Within rev-vdW-DF2, the surface reaction IrO(CH2CHCHCH2)_ads → Ir(CH2CHCHCH2)_ads + O_ads on single-crystal Ir(100) (remark: this method puts whole depositions too far uphill) is found to have a reaction energy (each species adsorbed separately) of -0.17 eV.